Computed values

orthorhombic TaNbS5 (Pmn2_1); MACE-MPA-0+D3(BJ) (machine-learned potential) (remark: doubtful: it relaxed to a cell whose proportions differ from the given one's by over 8%); ΔHf -0.67 eV/atom
trigonal PdNiIn3 (P3m1); PBEsol; volume per atom 18.5 Å3/atom